Calculated properties

crystal, system, method, remark, "core-level O 1s binding energy (from the Fermi level, calibrated to one measured line) [eV]"
clean RuAl(110) surface, "O atom (bonded to H and O, and to Ru of the surface) of intact adsorbed H2O2, adsorbed at an areal density of 1.00/nm²", r²SCAN ΔSCF on r²SCAN+rVV10 geometries, "its lab check passed, but had no case like this; at best metastable, as a reacted form is lower", 533.20